Ti₅Mo₄ in P-3m1 ((10-10) plane strained biaxially by +2.4%, remaining dimensions unchanged) was studied in DFT (r2SCAN), where its average DOS within approximately ±0.2 eV of the Fermi level equals 1.127 states/eV per atom and its mean biaxial stress (tension positive) equals 7.866 GPa.

TiZr2C2 in Immm (+1% biaxial strain in the (001) plane) was studied in HSE12, where its average DOS within approximately ±0.2 eV of the Fermi level equals 0.356 states/eV per atom, its energy difference ΔE with respect to the unstrained lattice equals 3.925 meV atom⁻¹ and its mean biaxial stress (tension positive) equals 4.298 GPa.

Fe₅Ir in Cmmm was studied in DFT-PBEsol, where its average DOS within approximately ±0.2 eV of the Fermi level equals 0.920 states/eV per atom, its spin polarisation near the Fermi level equals 21.40 % and its largest single-site spin moment (m_max) equals 2.491 μB.

Within DFT-PBEsol, PtPd₂In in P4/mmm is found to have an average DOS within approximately ±0.2 eV of the Fermi level of 0.816 states/eV per atom, an average band velocity magnitude at E_F of 3.626 10⁵ m/s, a G_VRH of 58.11 GPa, a Young's modulus E in the Hill approximation of 158.3 GPa, an elastic stiffness coefficient c11 of 237.9 GPa and an elastic stiffness coefficient c12 of 164.0 GPa.

Within DFT-PBEsol, Mn in Im-3m (at a pressure of 10 GPa) is found to have an average DOS within approximately ±0.2 eV of the Fermi level of 1.955 states/eV per atom, an average band velocity magnitude at E_F of 3.115 10⁵ m/s, a spin polarisation near the Fermi level of 27.85 % and a largest single-site spin moment (m_max) of 0.530 μB. As measured, Mn (α (A12), I-43m) at ambient pressure has an ordered moment of 0.5 μB (for Mn, 24g1 site).

Within HSE12s+SOC, Nb₂SnSe₆ in C2/m is found to have an average DOS within approximately ±0.2 eV of the Fermi level of 0.401 states/eV per atom.

TiCo4Ga3 in Pmmm was studied in DFT (r2SCAN) (remark: doubtful: a missing or small moment may come from starting with too little spin, or none), where its average DOS within approximately ±0.2 eV of the Fermi level equals 0.456 states/eV per atom.

UNCl in P4/nmm (uniaxial [001] strain of +3%) was studied in v2-sregTM (remark: doubtful), where its average DOS within approximately ±0.2 eV of the Fermi level equals 0.783 states/eV per atom and its spin polarisation near the Fermi level equals 100 %.